Calculated properties

r2SCAN-L predicts that Fe3Co2Mn [P-3m1, #164] (remark: doubtful: it includes the strain energy of another functional's geometry) has an energy of mixing from CoFe and MnFe in the Pm-3m structure of 35.98 meV/atom.